* Langmuir–Hinshelwood step SiH4* + Cl* → SiH3* + HCl* on the (110) surface of Mo precovered with 8.9 Cl per nm², slab cell with a surface area of 1.12 nm²: optB88-vdW//rev-vdW-DF2 (remark: not checked against measurements; an adsorbed state may be short-lived; it may split as it lands; the layer rearranges into a higher form than its reference, and a lower one may exist) energy of reaction with all species adsorbed separately 0.93 eV
* PF2 adsorbed at the Ru/Si-terminated (110) face of CsCl-type RuSi: rev-vdW-DF2 d_min(P–Ru), adsorbate P to surface Ru 2.29 Å, F-P bond length of the adsorbed species 1.60 Å
* amorphous Ga-Zn-O with Ga:Zn = 1:2, O atom (bonded to 4 Zn; 3.08 Å from the defect) at an O vacancy holding one H (charge +1; as H on metal; the missing O was bonded to 4 Zn; nearest metals Zn at 1.8 Å, Zn at 2.0 Å, Zn at 2.5 Å, Zn at 3.0 Å and Ga at 3.0 Å): r2SCAN (remark: not checked against measurements; a learned potential made the glass; without the cell's charged background, about 0.2 eV higher per unit of positive charge; with the core hole its sign may differ) initial-state oxygen 1s core-electron binding energy minus its mean value in the film without defects 0.06 eV, defect-induced initial-state shift in the O 1s binding energy of the same atom -0.10 eV
* reaction 5/2 TiAl(s) + AlI3(g) → 7/4 TiAl2(s) + 3/4 TiI4(g): rev-vdW-DF2 (remark: this method missed its lab check, putting depositions too far uphill) E_elec(products) − E_elec(reactants) -0.89 eV, Gibbs reaction energy at 200 °C, all gases at 1 bar each -0.61 eV, Gibbs reaction energy at 300 °C, all gases at 1 bar each -0.55 eV, Gibbs reaction energy at 400 °C, all gases at 1 bar each -0.50 eV
* AlN(0001) with θ(NH2) = 0.75 and θ(NH3) = 0.25 per top-layer Al atom, reaction N-H* + Ru(EtCp)(NC4H4) → N-Ru(NC4H4)* + EtCpH (Ru(EtCp)(NC4H4) = (ethylcyclopentadienyl)(pyrrolyl)ruthenium), in-plane cell area 1.00 nm²: r²SCAN+rVV10 (remark: not checked against measurements; a structure isn't fully relaxed; the polar slab has an unscreened field) overall energy change of reaction from isolated reactants to isolated products 2.39 eV, energy of desorption of the volatile product 2.61 eV
* HfF4(100), reaction Hf(acac)2* + F* + Hacac(g) → Hf(acac)3* + HF(g) at a top Hf atom (originally bonded to 6 F), 1.52 nm² cell: ωB97M-V//r²SCAN+rVV10 (remark: not checked against measurements; a state may be metastable) reaction energy for uptake of the ligand 0.32 eV
* reaction SbFCl(g) + e⁻ → SbCl⁺(g) + F⁻(g) + e⁻: CCSD(T)//ωB97X-D3(BJ) (remark: not checked against measurements) 0 K thermochemical limit for the reaction 9.39 eV
* gaseous IrBr4, name: iridium tetrabromide: ωB97M-V//ωB97X-D3(BJ) (remark: not checked against measurements; a ground state's spin is unsure) adiabatic IE 8.90 eV, electron affinity E(optimized neutral) − E(optimized anion) 4.58 eV
* peroxide-type STH defect (q = +2) in a-InGaZnO (In/Ga/Zn = 1/4/1), arithmetic mean over sites at the VB maximum: DD-PBE0 (remark: a learned potential made the glass; not checked against measurements, and a related check on crystals missed) trap depth Ec − Et (+2/0) 2.54 eV, trap level Et − Ev (+2/0) 1.54 eV
* TS for the gas-phase reaction of Si(CH3)3(OCH3) with Si(OH)(OSiH3)3 to give Si(OH)(CH3)3 and Si(OCH3)(OSiH3)3, singlet path; second reactant: a molecular model of a lone silanol; surface modeled: silica: ωB97X-D3(BJ) Si-O distance (longer forming bond) 1.91 Å, Si-O Mayer bond order (longer forming bond) 0.57
* hydrogen-covered 4H-SiC(000-1), reaction H* → H(g) (desorption of a radical) at a surface C atom, in-plane supercell area 0.98 nm²: rev-vdW-DF2//r²SCAN+rVV10 (remark: not checked against measurements) reaction energy for desorption 4.52 eV
* CdTe in F-43m, in tension along [100], other stresses relaxed: r2SCAN lowest normal-mode frequency of a small supercell at tensile strain ε = 25% (centre-of-mass translations omitted, negative for an unstable mode) 0.77 THz, lowest normal-mode frequency of a small supercell at tensile strain ε = 30% (centre-of-mass translations omitted, negative for an unstable mode) 0.72 THz